Simulation summary

Formula & Symmetry & Method & Remark & Result \\
\hline
InP/Hg$_{0.125}$Mg$_{0.875}$S$_{0.6875}$Te$_{0.3125}$ heterojunction (substrate: InP(110)) & - & HSE06 + spin-orbit coupling & this method failed a lab check: barrier for electrons & CBM of the second layer relative to the first layer 0.460 eV \\
Fm-3m Al(110) on Fm-3m Na$_{2}$S(110), fit 3 & - & r2SCAN+rVV10 & this method failed a lab check: work of separation & separation work 0.623 J m-2 \\
Pmc21 AlInN2(100) [wurtzite (11-20)] on P-3m1 CaZn2As2(10-11) & - & r2SCAN+rVV10 & - & separation work 1.49 J m-2; shortest nearest-neighbour distance across the interface 1.92 angstrom; interface dipole -0.0767 eV \\
Fm-3m Au(100) on P212121 BaSiO3(001) & - & r2SCAN+rVV10 & - & shortest nearest-neighbour distance across the interface 2.36 angstrom; interface dipole 1.80 eV \\
I4/mcm Hf$_{2}$Ge(211) on Fm-3m TiC(100) & - & r2SCAN+rVV10 & - & separation work 3.08 J m-2; shortest nearest-neighbour distance across the interface 2.11 angstrom; interfacial contact potential -0.339 eV \\
F-43m GaAs(110) on P63/mmc Al5C3N(0001) & - & r2SCAN+rVV10 with HSE06 band edges & - & VBM of the film relative to the substrate 0.192 eV; CBM of the film relative to the substrate -0.803 eV \\
Fm-3m Au(110)/R-3m SrCN$_{2}$(01-12) interface & - & r2SCAN+rVV10 with HSE06 band edges & this method failed a lab check: a barrier's change between two metals on one substrate & Schottky barrier Φ$_{n}$ 2.63 eV; Schottky barrier Φ$_{p}$ 1.78 eV \\
In0.1875Al0.625Ga0.1875N/GaN on Al0.3125Ga0.6875N(0001) & - & HSE06 + spin-orbit coupling & this method failed a lab check: barrier for holes & VBM of the first layer relative to the second layer -0.257 eV \\
Pm-3m ZrRh$_{3}$(110) on Cc Cu$_{2}$SnS$_{3}$(010) & - & r2SCAN+rVV10 & this method failed a lab check: work of separation & separation work 3.03 J m-2 \\
Im-3m V(110) on Pnma LaYO$_{3}$(100) & - & r2SCAN+rVV10 & - & shortest nearest-neighbour distance across the interface 2.03 angstrom; interface dipole 3.00 eV \\
film of Fm-3m Ar(110) on P2$_{1}$3 RuSi(110) & - & r2SCAN+rVV10 with HSE06 band edges & - & VBM of the film relative to the substrate -5.63 eV; CBM of the film relative to the substrate 4.09 eV \\
Fm-3m Au(111) on I-42m Zr3GeO8(001), fit 2 & - & r2SCAN+rVV10 & this method failed a lab check: work of separation & separation work 0.643 J m-2 \\
InB$_{3}$O$_{6}$ & C2, no. 5 & DFT-r2SCAN & - & shear modulus 22 GPa; Young's modulus (Y) 61 GPa \\
Pnma NiGe(101) on Fm-3m TiN(100) & - & r2SCAN+rVV10 & - & separation work 1.90 J m-2; shortest nearest-neighbour distance across the interface 1.96 angstrom; interfacial contact potential 1.91 eV \\
P-6m2 WN(10-10) on Fd-3m Co$_{3}$O$_{4}$(100), fit 2 & - & r2SCAN+rVV10 & this method failed a lab check: work of separation & separation work 2.44 J m-2 \\
film of Pnnm OsP$_{2}$(010) on I-42d CuGaSe$_{2}$(103), fit 2 & - & r2SCAN+rVV10 with HSE06 band edges & - & VBM of the film relative to the substrate -0.583 eV; CBM of the film relative to the substrate -0.570 eV \\
P6$_{3}$/mmc La(0001) on P6$_{3}$/mmc Al$_{5}$C$_{3}$N(0001) & - & r2SCAN+rVV10 & - & shortest nearest-neighbour distance across the interface 2.82 angstrom; interface dipole 0.527 eV \\
Fm-3m Ag(100) on P4/nmm CaHI(001), fit 2 & - & r2SCAN+rVV10 & this method failed a lab check: work of separation & separation work 0.377 J m-2 \\
Si0.46875Ge0.5Sn0.03125/Si0.1875Ge0.8125 on Si0.5Ge0.5(001) & - & HSE06 + spin-orbit coupling & - & CBM of the second layer relative to the first layer 0.122 eV; VBM of the first layer relative to the second layer -0.205 eV; calculated E$_{g}$(first layer) 0.896 eV; calculated E$_{g}$(second layer) 0.812 eV \\
Al$_{3}$Mg on a-Al$_{2}$O$_{3}$ & - & r2SCAN with HSE06 band edges & a learned potential made the glass; doubtful & Schottky barrier Φ$_{p}$ 4.84 eV \\
Fm-3m GeTe(110) on Fm-3m ZrO$_{2}$(110), fit 3 & - & r2SCAN+rVV10 & - & separation work 0.856 J m-2; shortest nearest-neighbour distance across the interface 1.85 angstrom; interface dipole 2.69 eV \\
Fm-3m ZrC(100) on Pmc2$_{1}$ AlInN$_{2}$(010) [wurtzite (10-10)] & - & r2SCAN+rVV10 & this method failed a lab check: work of separation & separation work 1.52 J m-2 \\
P6$_{3}$/mmc Zr$_{2}$N$_{2}$S(0001) on Fm-3m Be$_{2}$C(111) & - & r2SCAN+rVV10 & - & separation work 0.682 J m-2; shortest nearest-neighbour distance across the interface 1.86 angstrom; interface dipole 0.756 eV \\
P6$_{3}$/mmc Ti(0001) on P-3m1 Ba$_{5}$Ta$_{4}$O$_{15}$(0001) & - & r2SCAN+rVV10 & this method failed a lab check: work of separation & separation work 1.90 J m-2 \\